First-principles data

1. monoclinic Ba6AgO2 (C2/m), (1 1 1)-oriented surface: DFT-r2SCAN workfunction 2.41 eV
2. triclinic Pd13Ge2 (P-1), (1 1 -2)-oriented surface: DFT-r2SCAN workfunction 5.03 eV
3. cubic HfW (Pm-3m), (2 1 1)-oriented surface: DFT-r2SCAN workfunction 4.00 eV
4. cubic ScNi (Pm-3m), (1 1 1)-oriented surface, non-spin-polarized: DFT-r2SCAN workfunction 3.31 eV
5. orthorhombic TbNiGa4 (Cmcm), (1 3 0)-oriented surface, non-spin-polarized: DFT-r2SCAN workfunction 4.45 eV
6. tetragonal Ti2Si (I4/mcm), (1 1 2)-oriented surface: DFT-r2SCAN workfunction 3.67 eV
7. trigonal Y5N4 (P-3m1), (0001)-oriented surface: DFT-r2SCAN workfunction 3.48 eV
8. tetragonal NaGd4S5 (I4/m), (0 0 1)-oriented surface: DFT-r2SCAN workfunction 2.20 eV
9. orthorhombic Mn3Sn2 (Pnma), (0 1 1)-oriented surface: DFT-r2SCAN workfunction 4.27 eV
10. tetragonal MgGaAl (I41/amd), (0 0 1)-oriented surface: DFT-r2SCAN workfunction 3.60 eV
11. Li3Cd2In3 (R3m), (11-20) surface: r²SCAN+rVV10 workfunction 4.07 eV
12. orthorhombic Zr3PdC (Cmcm), (0 1 0)-oriented surface: DFT-r2SCAN workfunction 3.68 eV
13. rhombohedral zirconium monochloride (ZrCl) (R-3m), (0001)-oriented surface: r²SCAN+D4 workfunction 3.79 eV
14. rhombohedral BaCu4As2 (R-3m), (10-17)-oriented surface: r²SCAN+rVV10 workfunction 3.80 eV
15. monoclinic SrPd2Bi2 (P21/m), (0 1 3)-oriented surface: r²SCAN+rVV10 workfunction 3.91 eV
16. orthorhombic Nb5In (Cmmm), (1 3 1)-oriented surface: DFT-r2SCAN workfunction 4.50 eV